Q: What does DD-RSH-CAM with spin-orbit coupling give for ScGaO3 (scandium gallium oxide) (P6_3cm)?
A: The theoretical band gap is 6.21 eV.

Q: What does r2SCAN give for ScTi3N4 (scandium titanium nitride) (R-3m)?
A: The magnetic moment is 0.00 μ_B/atom.

Q: What does r2SCAN give for MgCu2SiTeSe3 (Cm)?
A: The lattice thermal conductivity along the most conductive direction at room temperature (BTE, r2SCAN) is 4.72 W m-1 K-1.

Q: What does r2SCAN+rVV10 give for Cs2Th3Te6 (cesium thorium telluride) (C2/m)?
A: The ΔEf is -1.40 eV/atom.

Task: estimate the r2SCAN, for the best-conducting or the mean polarisation result for ZrGe2 (zirconium germanide) (Cmcm) (remark: above a zero of ε1 at 0.66 eV that is too damped to count).
Answer: energy ħω_pl of the lowest plasma resonance (highest-conductivity or mean polarisation) 17.79 eV

Task: estimate the r2SCAN result for CdAsP (I2_12_12_1).
Answer: κph,a (300 K, r2SCAN BTE) 5.56 W m-1 K-1, phonon thermal conductivity along b at room temperature from r²SCAN Boltzmann transport calculations 3.29 W m-1 K-1, phonon thermal conductivity along the c axis at room temperature from r2SCAN Boltzmann transport calculations 3.84 W m-1 K-1, κ-weighted median phonon MFP (r2SCAN, BTE, 300 K) 70.8 nm, direction-averaged phonon thermal conductivity of the isotopically pure crystal at room temperature from the Boltzmann transport equation with r2SCAN 4.27 W m-1 K-1 and τ_4ph⁻¹/τ_tot⁻¹ for heat-carrying modes (r2SCAN-BTE, T = 300 K) 8.2 %

Task: estimate the r2SCAN result for KPt2Se3 (potassium platinum selenide) (R-3m).
Answer: modulus of rigidity 16 GPa and Young's modulus of elasticity 40 GPa

Q: What does r2SCAN give for Sm6RuO12 (samarium ruthenium oxide) (R-3) (remark: 4f moments left out; the magnetic order is undecided)?
A: The magnetic moment is 0.11 μ_B/atom.